Calculated properties

crystal & system & functional & remark & minimum adsorbate–surface H–Ir distance [angstrom] & r_max(Si–H), adsorbate-internal bonds [angstrom] \\
\hline
SiH4 adsorbed on Ir(111) precovered with 13.6 F per nm² & 1.03 nm² cell & rev-vdW-DF2 & an adsorbed state may be short-lived; it may split as it lands & 1.72 & 1.67 \\